Computed values

r²SCAN on HSE06 geometries gives Sr on the Hf site adjacent to an O monovacancy in baddeleyite-type HfO₂ (charge -1, spin 1/2, on the O site with 3 Hf at a mean 2.08 Å, about C1 symmetry, nucleus: Hf with 6 O at 1.98 to 2.24 Å, 3.56 Å from the atom with the most spin) (remark: hardly checked against measurements for such a metal; the orbital term is left out, and may be large; the isotropic part lacks core polarization) an isotropic hyperfine coupling constant of ¹⁷⁷Hf of 132 MHz and an axial part (A∥ − A_iso)/2 of the ¹⁷⁷Hf hyperfine tensor of 11.3 MHz.